DFT results

sapphire (Al2O3), niobium-on-aluminum substitution (NbAl), q = -1, S = 3/2, without phonon–carrier scattering, orientational average; PBEsol (partly with r²SCAN force constants) + T-matrix and Boltzmann transport (remark: the same calculation in r2SCAN missed its lab check on dopants that give free carriers; the defect's scattering is probably a little low; leaves out scattering by the defect's spin or reorientation); defect density threshold for 10% suppression of κph at T = 300 K 2.1e+19 per cm³; defect density threshold for 50% suppression of κph at T = 300 K 3.6e+20 per cm³
amorphous In-Zn oxide (In:Zn = 1:1), Zn atom (bonded to 4 O; 3.00 Å from the defect) at an O vacancy (charge +2; the missing O was bonded to 1 In and 3 Zn; nearest metals Zn at 2.3 Å, Zn at 2.3 Å, Zn at 2.5 Å, In at 2.5 Å and Zn at 3.0 Å); LAK on r²SCAN geometries (remark: such values missed their lab check; a learned potential made the glass); zinc-67 quadrupolar coupling C_Q 20.9 MHz
NiSi2 [#225], random distribution of Si on the Ni sublattice, 17% of Ni sites, equivalent to 5.8 per 100 total lattice sites; DFT (PBEsol) (remark: a cell changed shape, which a film might not allow); Fermi-level DOS per atom 0.31 states/(eV atom)
gas-phase dissociative electron attachment e⁻ + AlH(iPr) → AlH⁻ + iPr; PBE0-D3(BJ)//ωB97X-D3(BJ) (remark: not checked against measurements); thermochemical threshold at 0 K 1.25 eV